osmium (Os) (P6$_3$/mmc, no. 194), Te solute atom at an Os lattice site near the I2 SF on (0001) / DFT-r2SCAN / Bader charge of Te (on the site nearest the fault plane): 0.28 e / distance from Te to its nearest atom (on the site nearest the fault plane): 2.765 Å / Bader charge of Te (far from the fault): 0.38 e / distance from Te to its nearest atom (far from the fault): 2.733 Å / relaxation volume (far from the fault): 5.6 Å³